First-principles data

When tetragonal KCO in I4/mmm, No. 139 is calculated with r²SCAN, the mean Bader basin volume V_Bader of K is 19.3 Å^3, the mean Bader basin volume V_Bader of C is 10.8 Å^3 and the mean Bader basin volume V_Bader of O is 17.0 Å^3.
When monoclinic C6H8N2O4 in P21/c, No. 14 is calculated with r²SCAN+rVV10, the mean Bader basin volume V_Bader of C is 10.3 Å^3, the mean Bader basin volume V_Bader of H is 5.7 Å^3, the mean Bader basin volume V_Bader of O is 15.6 Å^3 and the mean Bader basin volume V_Bader of N is 6.6 Å^3.
We ran r²SCAN on rhombohedral Na2Zr4As3O24P3 in R32, No. 155 and found that its mean Bader basin volume V_Bader of Na is 10.0 Å^3, its mean Bader basin volume V_Bader of Zr is 10.0 Å^3, its mean Bader basin volume V_Bader of As is 7.8 Å^3, its mean Bader basin volume V_Bader of P is 2.8 Å^3 and its mean Bader basin volume V_Bader of O is 17.7 Å^3.
We ran r²SCAN on tetragonal AlWRu2 in P4/mmm, No. 123 and found that its mean Bader basin volume V_Bader of Ru is 18.5 Å^3, its mean Bader basin volume V_Bader of W is 13.8 Å^3 and its mean Bader basin volume V_Bader of Al is 5.0 Å^3.
We ran r²SCAN on orthorhombic Zn5Co3 in Cmmm, No. 65 and found that its mean Bader basin volume V_Bader of Co is 12.6 Å^3 and its mean Bader basin volume V_Bader of Zn is 12.4 Å^3.
When monoclinic AlTlF4 in C2/c, No. 15 is calculated with r²SCAN, the mean Bader basin volume V_Bader of Tl is 26.0 Å^3, the mean Bader basin volume V_Bader of Al is 3.0 Å^3 and the mean Bader basin volume V_Bader of F is 13.2 Å^3.
We ran r²SCAN on trigonal TaCaSbO6 in P-31c, No. 163 and found that its mean Bader basin volume V_Bader of Ca is 12.6 Å^3, its mean Bader basin volume V_Bader of Ta is 9.1 Å^3, its mean Bader basin volume V_Bader of Sb is 8.9 Å^3 and its mean Bader basin volume V_Bader of O is 15.0 Å^3.
We ran r²SCAN+rVV10 on monoclinic ThCeSr2P4 in P2/m, No. 10 and found that its mean Bader basin volume V_Bader of Sr is 19.4 Å^3, its mean Bader basin volume V_Bader of Ce is 20.1 Å^3, its mean Bader basin volume V_Bader of Th is 22.4 Å^3 and its mean Bader basin volume V_Bader of P is 33.6 Å^3.